DFT (PBEsol) predicts that Hf2InN [P63/mmc] has a heat of formation of -1.13 eV atom⁻¹.

DFT (PBEsol) predicts that Li2HgTe2 [I4/mmm] has an optical transition energy (median) of 3.810 eV.

TM gives Pb2SnSTeSe [C2] (remark: doubtful: the cell and its end members may not have kept one structure) an enthalpy of mixing ΔH_mix from the Imm2 end members Pb2SnSSe2 and Pb2SnSTe2 of 13.89 meV atom⁻¹.

HSE06 hybrid DFT predicts that LaNiO2 [P4/mmm] (-1.6% biaxial strain in the (001) plane) (remark: doubtful; without LO-TO splitting) has a highest Γ-point phonon frequency of 605 cm^-1.